First-principles data

IrSi/Si(100) interface, with F segregation by r2SCAN with HSE06 band edges (remark: this method failed its lab check) => electron barrier height 0.66 eV, hole barrier height 0.46 eV
BiNbO4(010) (Pnna) on SiO2(101) (P41212) by r2SCAN+rVV10 => smallest cross-interface atomic separation 1.60 Å
ScGa/AlGaAs2(001) interface by r2SCAN with HSE06 band edges (remark: this method failed its lab check) => electron barrier height 0.78 eV, hole barrier height 0.96 eV
bilayer NbPdTe5 by r2SCAN+rVV10 => normal stiffness 48.7 GPa/nm, interlayer shear stiffness 11.1 GPa/nm, spacing between the closest atomic planes of the two layers 2.318 Å